Calculated properties

Q: What does r2SCAN+rVV10 give for Sn on the Ir site (Sn_Ir) in IrCa4O6 in No. 167 (substitution level 1/4)?
A: The calculated largest eigenvalue gap in the neighborhood of the Fermi level is 2.922 eV and the calculated occupied-unoccupied gap is 0.000 eV.

Q: What does DFT (PBEsol) give for the (100) facet of Tl6SePo2 in No. 12 (slab thickness = 8.9 Å)?
A: The calculated band gap is 0.0 eV.

Q: What does r2SCAN+SOC give for the (100) facet of Tl2PdNaF6 in No. 139 (slab thickness = 8.9 Å)?
A: The vacuum work function is 5.5 eV.

Task: estimate the HISS result for the (001) surface of low-temperature orthorhombic NaCN in Pmmn (14.6 Å film).
Answer: IP 8.8 eV

Q: What does HSE06 hybrid DFT give for the (11-20) facet of NiCoRhIr in No. 160 (slab thickness = 7.9 Å)?
A: The calculated band gap is 0.0 eV.

Q: What does r2SCAN+SOC give for the (10-10) facet of Al3AgTa2 in No. 194 (slab thickness = 4.5 Å)?
A: The vacuum work function is 4.4 eV.

Q: What does DFT (PBEsol) give for the (010) facet of ZnSr2GeN in No. 11 (slab thickness = 9.4 Å)?
A: The vacuum work function is 3.2 eV.

Task: estimate the LAK result for Ga substituting for B (site 1 of 3) in NbW2MoB4 in Amm2 (1 in 12) (remark: doubtful: it includes the strain energy of another functional's geometry).
Answer: substitution energy 3.0 eV

Task: estimate the HSE06 hybrid DFT result for the (11-20) surface of In2Al2PAs3 in P3m1 (6.2 Å film).
Answer: IP 5.8 eV

Task: estimate the r2SCAN meta-GGA result for neutral interstitial Cs (Cs_i) in LiCsTeCl6 in No. 149 (27 atoms per supercell, pure elements as reference).
Answer: E_form -1.5 eV

Task: estimate the HSE06 hybrid DFT result for the (110) surface of half-Heusler TaCoSn in F-43m (8.3 Å film).
Answer: IP 4.5 eV

Task: estimate the HSE06 hybrid DFT result for a neutral vacant Br site (Va_Br) (12-fold site) in layered antiperovskite Li7O2Br3 (calculated in a cell of 24 atoms).
Answer: average displacement of first-nearest-neighbor atoms away from the defect site -0.031 angstrom and maximum host-atom displacement 0.055 angstrom

Task: estimate the PET-OMat-S (machine-learned potential) result for the (100) facet of Pt5Rh2Mo2 in No. 12 (slab thickness = 4.1 Å).
Answer: surface energy γ 2.1 J/m^2

Q: What does vdW-DF2 give for In4IrSr in No. 51?
A: The volume per atom is 28 Å^3/atom.

Task: estimate the r2SCAN meta-GGA result for Hf6NiSi2 in P-62m.
Answer: unit cell dimension a 7.456 angstrom and unit-cell parameter c 3.464 angstrom

Task: estimate the r2SCAN meta-GGA result for the (001) surface of In3Se2S2 in C2/m (13.3 Å film).
Answer: surface energy γ 0.3 J/m^2